r2SCAN gives a Zn atom (bonded to 4 O; 3.69 Å from the defect) at an O vacancy holding one H (charge +1; as H on metal; the missing O was bonded to 2 Ga and 1 Zn; nearest metals Ga at 1.8 Å, Zn at 2.1 Å, Ga at 2.3 Å, Zn at 2.9 Å and In at 3.2 Å) in amorphous oxide with a metal composition of In:Ga:Zn = 2:1:2 (remark: not checked against measurements; a learned potential made the glass; without the cell's charged background, about 0.2 eV higher per unit of positive charge; with the core hole its sign may differ) an initial-state chemical shift of the Zn 1s binding energy from its mean in the defect-free film of 0.16 eV and an initial-state ΔBE(Zn 1s) vs. the same atom without the defect of -0.05 eV.